When a surface Ru atom (bonded to 9 Ru, and to Cl of the adsorbate; level with the adsorbate-free surface's top heavy atom; one of 3 alike) beside reacted HCl (split into Cl (on Ru) and H (on Ru)) on bare Ru(0001) slab (adsorbate coverage of 0.99 per nm²) is calculated with r2SCAN on r2SCAN+rVV10 geometries (remark: other products may be lower), the Bader charge of Ru (ground state) is 0.09 e and the Bader charge of Ru (with the core hole, counting its charge) is -0.20 e.